DFT results

Calculations on GeSn₂N₄ [P2₁/m] (uniaxial ε_[001] = +3%, ε⊥ = 0) with GGA-PBEsol (remark: doubtful: the gap is so narrow that the bands may be inverted) yield a hole eff. mass (directional harmonic avg.) of 4.005 m_0. Calculations on LiCo₃O₆ [C2/m] with r²SCAN yield a computed band-gap energy of 0.00 eV. Calculations on cubic diamond (C) (ε_biax = -1.5% in the (001) plane) with GFN1-xTB (tight binding) yield a strain energy Es of 9.675 meV atom⁻¹ and a mean in-plane stress (negative in compression) of -18.96 GPa. With MACE-MPA-0 (machine-learned potential), we obtain for NiRhCo2 [R-3m] an elastic constant C44 of 93.03 GPa, a VRH Poisson's ratio of 0.277, a longitudinal acoustic velocity (polycrystalline average) of 6.015 km s⁻¹, a transverse elastic wave velocity in the polycrystal of 3.339 km s⁻¹ and a θD from elastic constants of 482.1 K. With GGA-PBEsol, we obtain for K₃ZnH₅ [I4/mcm] (ε_biax = -0.75% in the (100) plane) a strain energy Es of 0.561 meV atom⁻¹ and a mean in-plane stress (negative in compression) of -0.305 GPa. As measured, Cd (P63/mmc) has a Young's modulus of 56 GPa. As measured, Cd (hexagonal, P63/mmc) has a shear modulus of 24 GPa. Calculations on Cd [Fm-3m] with GGA-PBE yield a density of states N(E) averaged over approximately EF ± 0.2 eV of 0.385 states/eV per atom, a G_VRH of 5.80 GPa, a VRH Young's modulus of 16.73 GPa, an elastic constant C11 of 70.04 GPa, an elastic constant C12 of 37.19 GPa and an elastic constant C44 of 2.37 GPa. With GGA-PBE, we obtain for CuGaAl [Fmmm] (-1.5% biaxial strain in the (001) plane) a density of states N(E) averaged over approximately EF ± 0.2 eV of 0.307 states/eV per atom. With GGA-PBEsol, we obtain for Mn₂IrCu [C2/m] a ⟨dNN⟩ (Cu site, 12-fold coordination) of 2.596 Å.